Relaxed structures from a DFT study of F on N's site at the perfect basal screw dislocation in GaN (P63mc)

They can include metastable forms and reference structures, such as a clean host or a free molecule. Learned potentials proposed many of the starting structures, and made any amorphous part.

The defect in the perfect supercell (FGa288N287, charge +1, net moment 1 μB), relaxed in r2SCAN:
576
Lattice="16.5425 -15.5511 0 16.5425 15.5511 0 0 0 12.7345" pbc="T T T"
N 18.381 -13.603 0.003
N 20.217 -11.006 0.001
Ga 12.858 -10.361 -0.001
Ga 18.378 -10.367 0.003
N 12.865 -8.412 0.001
N 18.379 -8.419 0.002
N 23.892 -8.417 0.001
Ga 9.192 -7.779 0
Ga 14.704 -7.776 0.001
Ga 20.217 -7.776 0
N 9.193 -5.826 0.001
N 14.706 -5.824 0.001
N 20.217 -5.825 0.001
N 25.729 -5.826 0.001
Ga 7.358 -5.191 0
Ga 12.868 -5.185 0
Ga 18.38 -5.184 0.001
Ga 23.891 -5.186 0.001
N 7.355 -3.236 0.001
N 12.868 -3.233 0.001
N 18.38 -3.232 0.001
N 23.891 -3.234 0.001
N 29.407 -3.235 0.003
Ga 9.197 -2.597 0
Ga 14.706 -2.593 0.001
Ga 20.217 -2.594 0.001
Ga 25.727 -2.596 0
N 9.195 -0.643 0.001
N 14.705 -0.641 0.001
N 20.217 -0.641 0.001
N 25.726 -0.642 -0.001
Ga 7.364 -0.004 0
Ga 12.869 -0.003 0.001
Ga 18.379 -0.002 0.001
Ga 23.888 -0.004 0
N 7.352 1.948 0
N 23.891 1.949 0
N 12.865 1.951 0.001
N 18.379 1.952 0.001
Ga 3.694 2.605 0.002
Ga 9.193 2.589 0
Ga 14.703 2.588 0.001
Ga 20.217 2.587 0
Ga 25.727 2.59 0
N 9.188 4.541 0.001
N 14.702 4.543 0.001
N 20.218 4.543 0
N 25.732 4.542 0
Ga 7.352 5.183 0
Ga 12.863 5.178 0.001
Ga 18.38 5.178 0.001
Ga 23.894 5.179 0
N 12.862 7.132 0.001
N 18.381 7.137 0
N 23.896 7.133 0
Ga 9.187 7.772 0.001
Ga 20.227 7.758 -0.001
Ga 12.856 10.361 -0.001
N 15.582 -13.549 1.592
Ga 17.435 -12.972 1.592
N 11.945 -11.004 1.592
N 17.459 -11.023 1.592
Ga 15.618 -10.369 1.592
Ga 21.14 -10.363 1.592
N 10.109 -8.416 1.592
N 15.624 -8.418 1.592
N 21.136 -8.416 1.592
Ga 11.946 -7.774 1.592
Ga 17.459 -7.774 1.592
Ga 22.974 -7.776 1.592
N 6.436 -5.826 1.592
N 11.949 -5.823 1.592
N 17.461 -5.824 1.592
N 22.973 -5.825 1.592
Ga 10.112 -5.187 1.592
Ga 15.624 -5.184 1.592
Ga 21.135 -5.185 1.592
Ga 26.646 -5.188 1.592
N 4.596 -3.233 1.592
N 10.111 -3.234 1.592
N 15.624 -3.232 1.592
N 21.135 -3.233 1.592
N 26.648 -3.234 1.592
Ga 6.444 -2.599 1.592
Ga 11.951 -2.595 1.592
Ga 17.461 -2.593 1.592
Ga 22.972 -2.595 1.592
Ga 28.481 -2.595 1.592
F 1.489 -0.904 1.592
N 6.439 -0.644 1.592
N 11.95 -0.642 1.592
N 17.461 -0.64 1.592
N 22.972 -0.642 1.592
N 28.477 -0.64 1.592
Ga 4.615 0.002 1.593
Ga 10.115 -0.004 1.592
Ga 15.624 -0.002 1.592
Ga 21.134 -0.003 1.592
Ga 26.636 -0.002 1.592
Ga 32.077 0.053 1.593
N 4.596 1.949 1.592
N 10.108 1.949 1.592
N 15.622 1.952 1.592
N 21.135 1.951 1.592
N 26.646 1.951 1.592
Ga 6.443 2.591 1.592
Ga 11.948 2.588 1.592
Ga 17.46 2.588 1.592
Ga 22.973 2.587 1.592
Ga 28.479 2.596 1.592
N 6.431 4.541 1.592
N 11.944 4.541 1.592
N 17.46 4.545 1.592
N 22.976 4.541 1.592
Ga 10.107 5.18 1.592
Ga 15.621 5.178 1.592
Ga 21.139 5.174 1.592
Ga 26.648 5.183 1.592
N 10.106 7.133 1.592
N 15.622 7.138 1.592
N 21.142 7.129 1.592
Ga 11.943 7.77 1.592
Ga 17.461 7.765 1.592
Ga 22.98 7.768 1.592
N 11.944 9.724 1.592
N 17.463 9.74 1.592
Ga 15.6 10.329 1.592
Ga 21.145 10.356 1.592
N 15.618 12.315 1.592
Ga 17.481 12.673 1.592
N 18.382 -13.603 3.182
Ga 14.679 -12.937 3.199
N 14.698 -10.994 3.191
N 20.217 -11.006 3.184
Ga 12.858 -10.361 3.186
Ga 18.378 -10.367 3.182
N 12.865 -8.412 3.184
N 18.379 -8.419 3.183
N 23.892 -8.417 3.184
Ga 9.192 -7.779 3.185
Ga 14.704 -7.776 3.184
Ga 20.217 -7.776 3.185
N 9.193 -5.826 3.184
N 14.706 -5.824 3.184
N 20.217 -5.825 3.184
N 25.729 -5.826 3.184
Ga 7.358 -5.191 3.185
Ga 12.868 -5.185 3.185
Ga 18.38 -5.184 3.184
Ga 23.891 -5.186 3.184
N 7.355 -3.236 3.184
N 12.868 -3.233 3.184
N 18.38 -3.232 3.184
N 23.891 -3.234 3.184
N 29.407 -3.235 3.182
Ga 3.696 -2.605 3.191
Ga 9.197 -2.597 3.184
Ga 14.706 -2.593 3.184
Ga 20.217 -2.594 3.184
Ga 25.727 -2.596 3.185
N 3.716 -0.644 3.207
N 9.195 -0.643 3.184
N 14.705 -0.641 3.184
N 20.217 -0.641 3.184
N 25.726 -0.642 3.186
N 31.213 -0.64 3.196
Ga 7.364 -0.004 3.185
Ga 12.869 -0.003 3.184
Ga 18.379 -0.002 3.184
Ga 23.888 -0.004 3.185
Ga 29.373 0.004 3.192
N 7.352 1.948 3.185
N 23.891 1.949 3.185
N 12.865 1.951 3.184
N 18.379 1.952 3.184
N 29.395 1.955 3.187
Ga 3.694 2.605 3.183
Ga 9.193 2.589 3.185
Ga 14.703 2.588 3.184
Ga 20.217 2.587 3.185
Ga 25.727 2.59 3.185
N 9.188 4.541 3.184
N 14.702 4.543 3.184
N 20.218 4.543 3.185
N 25.732 4.542 3.185
Ga 7.352 5.183 3.185
Ga 12.863 5.178 3.184
Ga 18.38 5.178 3.184
Ga 23.894 5.179 3.185
N 12.862 7.132 3.184
N 18.381 7.137 3.185
N 23.896 7.133 3.185
Ga 9.187 7.772 3.184
Ga 14.698 7.762 3.188
Ga 20.227 7.758 3.186
N 14.698 9.721 3.188
N 20.232 9.715 3.187
Ga 18.397 10.315 3.209
Ga 12.856 10.361 3.185
N 18.398 12.288 3.207
Ga 14.693 12.961 3.192
Ga 1.949 0.054 3.354
N 15.618 -13.598 4.774
Ga 17.447 -12.947 4.787
N 11.945 -11.007 4.778
N 17.459 -11.007 4.775
Ga 15.619 -10.359 4.78
Ga 21.138 -10.365 4.779
N 10.11 -8.417 4.776
N 15.624 -8.412 4.777
N 21.135 -8.417 4.776
Ga 11.947 -7.776 4.777
Ga 17.461 -7.774 4.776
Ga 22.974 -7.777 4.776
N 6.439 -5.828 4.777
N 11.949 -5.824 4.777
N 17.462 -5.824 4.776
N 22.973 -5.826 4.776
Ga 10.113 -5.187 4.777
Ga 15.624 -5.185 4.776
Ga 21.135 -5.185 4.776
Ga 26.646 -5.188 4.777
N 4.602 -3.238 4.78
N 10.112 -3.234 4.776
N 15.624 -3.233 4.776
N 21.135 -3.233 4.776
N 26.648 -3.235 4.776
Ga 6.446 -2.602 4.779
Ga 11.951 -2.595 4.776
Ga 17.461 -2.593 4.776
Ga 22.972 -2.595 4.776
Ga 28.482 -2.597 4.777
N 0.912 -0.656 4.777
N 6.454 -0.647 4.782
N 11.95 -0.642 4.776
N 17.461 -0.64 4.776
N 22.972 -0.642 4.777
N 28.476 -0.644 4.783
Ga 4.638 -0.001 4.802
Ga 10.115 -0.004 4.776
Ga 15.624 -0.002 4.776
Ga 21.134 -0.003 4.776
Ga 26.638 -0.003 4.78
Ga 32.15 0.005 4.769
N 4.596 1.95 4.777
N 10.108 1.949 4.776
N 26.645 1.95 4.778
N 15.622 1.952 4.776
N 21.135 1.95 4.776
Ga 6.44 2.593 4.778
Ga 11.948 2.588 4.776
Ga 17.46 2.588 4.776
Ga 22.973 2.587 4.777
Ga 28.478 2.593 4.781
N 6.431 4.542 4.776
N 11.945 4.542 4.776
N 17.46 4.543 4.776
N 22.976 4.541 4.776
Ga 10.107 5.18 4.776
Ga 15.62 5.175 4.777
Ga 21.138 5.175 4.778
Ga 26.648 5.182 4.777
N 10.106 7.133 4.776
N 15.62 7.131 4.777
N 21.14 7.13 4.779
Ga 11.943 7.77 4.777
Ga 17.458 7.758 4.782
Ga 22.98 7.768 4.777
N 11.943 9.725 4.777
N 17.456 9.715 4.785
Ga 15.618 10.356 4.779
Ga 21.148 10.356 4.782
N 15.622 12.315 4.773
Ga 17.456 12.934 4.785
N 18.378 -13.607 6.365
Ga 14.697 -12.959 6.371
N 14.704 -11.009 6.369
N 20.216 -11.01 6.368
Ga 12.864 -10.367 6.369
Ga 18.38 -10.365 6.369
N 12.867 -8.416 6.368
N 18.379 -8.417 6.368
N 23.892 -8.418 6.368
Ga 9.193 -7.78 6.369
Ga 14.704 -7.774 6.369
Ga 20.217 -7.775 6.368
N 9.194 -5.827 6.368
N 14.706 -5.823 6.368
N 20.217 -5.825 6.368
N 25.729 -5.826 6.368
Ga 7.359 -5.191 6.37
Ga 12.868 -5.185 6.368
Ga 18.38 -5.184 6.368
Ga 23.891 -5.187 6.368
N 7.358 -3.237 6.37
N 12.868 -3.233 6.368
N 18.379 -3.233 6.368
N 23.892 -3.234 6.368
N 29.407 -3.235 6.367
Ga 3.682 -2.602 6.37
Ga 9.198 -2.597 6.369
Ga 14.706 -2.594 6.367
Ga 20.217 -2.594 6.368
Ga 25.728 -2.596 6.368
N 3.677 -0.645 6.369
N 9.199 -0.644 6.37
N 14.706 -0.641 6.367
N 20.216 -0.641 6.368
N 25.726 -0.643 6.371
N 31.247 -0.642 6.364
Ga 1.841 -0.005 6.391
Ga 7.369 -0.003 6.374
Ga 12.87 -0.003 6.367
Ga 18.379 -0.003 6.368
Ga 23.888 -0.004 6.369
Ga 29.402 -0.003 6.368
N 7.353 1.949 6.369
N 23.891 1.949 6.369
N 29.406 1.949 6.368
N 12.865 1.95 6.368
N 18.378 1.951 6.367
Ga 3.677 2.592 6.369
Ga 9.193 2.59 6.369
Ga 14.704 2.587 6.368
Ga 20.217 2.586 6.368
Ga 25.727 2.589 6.37
N 9.188 4.542 6.368
N 14.702 4.541 6.368
N 20.218 4.54 6.368
N 25.732 4.542 6.369
Ga 7.352 5.182 6.369
Ga 12.864 5.179 6.368
Ga 18.38 5.175 6.369
Ga 23.894 5.178 6.369
N 12.863 7.133 6.368
N 18.381 7.13 6.37
N 23.897 7.132 6.369
Ga 9.187 7.772 6.368
Ga 14.7 7.768 6.369
Ga 20.22 7.765 6.369
N 14.701 9.724 6.368
N 20.22 9.722 6.368
Ga 12.861 10.362 6.368
Ga 18.383 10.354 6.373
N 18.383 12.313 6.369
Ga 14.698 12.954 6.369
N 15.622 -13.603 7.96
Ga 17.457 -12.959 7.96
N 11.947 -11.01 7.96
N 17.461 -11.011 7.96
Ga 15.621 -10.366 7.96
Ga 21.137 -10.368 7.96
N 10.111 -8.418 7.96
N 15.624 -8.416 7.96
N 21.135 -8.418 7.96
Ga 11.948 -7.777 7.96
Ga 17.46 -7.775 7.96
Ga 22.973 -7.777 7.96
N 6.436 -5.828 7.96
N 11.95 -5.825 7.96
N 17.462 -5.824 7.96
N 22.973 -5.826 7.96
Ga 10.114 -5.188 7.96
Ga 15.624 -5.184 7.96
Ga 21.136 -5.185 7.96
Ga 26.647 -5.188 7.96
N 4.599 -3.237 7.96
N 10.114 -3.235 7.96
N 15.624 -3.232 7.96
N 21.135 -3.234 7.96
N 26.65 -3.235 7.96
Ga 6.44 -2.599 7.96
Ga 11.952 -2.595 7.96
Ga 17.461 -2.593 7.96
Ga 22.972 -2.595 7.96
Ga 28.485 -2.596 7.96
N 0.912 -0.651 7.96
N 6.437 -0.644 7.96
N 11.953 -0.642 7.96
N 17.461 -0.641 7.96
N 22.971 -0.643 7.96
N 28.489 -0.643 7.96
Ga 4.604 -0.004 7.96
Ga 10.119 -0.003 7.96
Ga 15.624 -0.003 7.96
Ga 21.134 -0.004 7.96
Ga 26.647 -0.004 7.96
Ga 32.156 -0.002 7.96
N 4.593 1.947 7.96
N 10.11 1.95 7.96
N 21.135 1.949 7.96
N 26.649 1.949 7.96
N 15.622 1.95 7.96
Ga 6.435 2.59 7.96
Ga 11.948 2.589 7.96
Ga 17.46 2.586 7.96
Ga 22.972 2.587 7.96
Ga 28.484 2.589 7.96
N 6.43 4.541 7.96
N 11.945 4.542 7.96
N 17.459 4.541 7.96
N 22.975 4.541 7.96
Ga 10.108 5.181 7.96
Ga 15.621 5.177 7.96
Ga 21.137 5.177 7.96
Ga 26.651 5.18 7.96
N 10.106 7.133 7.96
N 15.621 7.133 7.96
N 21.139 7.132 7.96
Ga 11.943 7.771 7.96
Ga 17.459 7.765 7.96
Ga 22.978 7.768 7.96
N 11.944 9.725 7.96
N 17.459 9.723 7.96
Ga 15.619 10.358 7.96
Ga 21.143 10.358 7.96
N 15.621 12.315 7.96
Ga 17.458 12.943 7.96
Ga 14.697 -12.959 9.548
Ga 7.359 -5.191 9.55
N 7.358 -3.237 9.549
Ga 3.682 -2.602 9.549
N 9.199 -0.644 9.549
N 25.726 -0.644 9.548
Ga 1.841 -0.005 9.529
Ga 7.369 -0.003 9.545
Ga 3.677 2.592 9.55
Ga 25.727 2.589 9.55
N 18.381 7.13 9.55
Ga 18.383 10.354 9.546
N 18.378 -13.607 9.554
N 14.704 -11.009 9.551
N 20.216 -11.01 9.552
Ga 12.864 -10.367 9.551
Ga 18.38 -10.365 9.55
N 12.867 -8.416 9.552
N 18.379 -8.417 9.552
N 23.892 -8.418 9.551
Ga 9.193 -7.78 9.551
Ga 14.704 -7.774 9.55
Ga 20.217 -7.775 9.551
N 9.194 -5.827 9.551
N 14.706 -5.823 9.551
N 20.217 -5.825 9.552
N 25.729 -5.826 9.551
Ga 12.868 -5.185 9.551
Ga 18.38 -5.184 9.552
Ga 23.891 -5.187 9.551
N 12.868 -3.233 9.552
N 18.379 -3.233 9.552
N 23.892 -3.234 9.551
N 29.407 -3.235 9.552
Ga 9.198 -2.597 9.55
Ga 14.706 -2.594 9.552
Ga 20.217 -2.594 9.552
Ga 25.728 -2.596 9.551
N 3.677 -0.645 9.551
N 14.706 -0.641 9.552
N 20.216 -0.641 9.552
N 31.248 -0.642 9.555
Ga 12.87 -0.003 9.552
Ga 18.379 -0.003 9.552
Ga 23.888 -0.004 9.55
Ga 29.402 -0.003 9.551
N 7.353 1.949 9.55
N 23.891 1.949 9.551
N 29.406 1.949 9.552
N 12.865 1.95 9.552
N 18.378 1.951 9.552
Ga 9.193 2.59 9.551
Ga 14.704 2.587 9.551
Ga 20.217 2.586 9.551
N 9.188 4.542 9.551
N 14.702 4.541 9.551
N 20.218 4.54 9.551
N 25.732 4.542 9.551
Ga 7.352 5.182 9.551
Ga 12.864 5.179 9.551
Ga 18.38 5.175 9.55
Ga 23.894 5.178 9.551
N 12.863 7.133 9.551
N 23.897 7.132 9.551
Ga 9.187 7.772 9.551
Ga 14.7 7.768 9.55
Ga 20.22 7.765 9.55
N 14.701 9.724 9.551
N 20.22 9.722 9.551
Ga 12.861 10.362 9.551
N 18.383 12.313 9.55
Ga 14.698 12.954 9.55
N 15.618 -13.598 11.145
Ga 17.447 -12.947 11.132
N 11.945 -11.007 11.142
N 17.46 -11.007 11.144
Ga 15.619 -10.359 11.14
Ga 21.138 -10.365 11.141
N 10.11 -8.417 11.143
N 15.624 -8.412 11.142
N 21.135 -8.417 11.143
Ga 11.947 -7.776 11.142
Ga 17.461 -7.774 11.143
Ga 22.974 -7.777 11.143
N 6.439 -5.828 11.142
N 11.949 -5.824 11.143
N 17.462 -5.824 11.144
N 22.973 -5.826 11.143
Ga 10.113 -5.187 11.143
Ga 15.624 -5.185 11.144
Ga 21.135 -5.185 11.143
Ga 26.646 -5.188 11.143
N 4.602 -3.238 11.139
N 10.112 -3.234 11.143
N 15.624 -3.233 11.144
N 21.135 -3.233 11.143
N 26.648 -3.235 11.143
Ga 6.446 -2.602 11.14
Ga 11.951 -2.595 11.143
Ga 17.461 -2.593 11.143
Ga 22.972 -2.595 11.143
Ga 28.482 -2.597 11.142
N 0.912 -0.656 11.143
N 6.455 -0.647 11.137
N 11.95 -0.642 11.143
N 17.461 -0.64 11.144
N 22.972 -0.642 11.143
N 28.475 -0.644 11.136
Ga 4.638 -0.001 11.117
Ga 10.115 -0.004 11.143
Ga 15.624 -0.002 11.144
Ga 21.134 -0.003 11.143
Ga 26.638 -0.003 11.139
N 4.596 1.95 11.142
N 10.108 1.949 11.143
N 26.645 1.95 11.142
N 15.622 1.952 11.143
N 21.135 1.95 11.143
Ga 6.44 2.593 11.141
Ga 11.948 2.588 11.143
Ga 17.46 2.588 11.143
Ga 22.973 2.587 11.143
Ga 28.478 2.593 11.139
N 6.431 4.542 11.143
N 11.945 4.542 11.143
N 17.46 4.543 11.143
N 22.976 4.541 11.143
Ga 10.107 5.18 11.143
Ga 15.62 5.175 11.142
Ga 21.138 5.175 11.142
Ga 26.648 5.182 11.142
N 10.106 7.133 11.143
N 15.62 7.131 11.142
N 21.14 7.13 11.141
Ga 11.943 7.77 11.143
Ga 17.458 7.758 11.137
Ga 22.98 7.768 11.142
N 11.943 9.725 11.143
N 17.456 9.715 11.134
Ga 15.618 10.356 11.141
Ga 21.148 10.356 11.138
N 15.622 12.315 11.146
Ga 17.456 12.934 11.134
Ga 32.15 0.005 11.15
Ga 1.95 0.055 12.564
Ga 14.679 -12.937 12.72
N 14.698 -10.994 12.729
Ga 3.696 -2.605 12.728
N 3.716 -0.644 12.713
N 31.213 -0.64 12.724
Ga 29.373 0.004 12.728
N 29.395 1.955 12.732
Ga 14.698 7.762 12.732
N 14.698 9.721 12.731
N 20.232 9.715 12.733
Ga 18.397 10.315 12.71
N 18.398 12.288 12.713
Ga 14.693 12.961 12.728
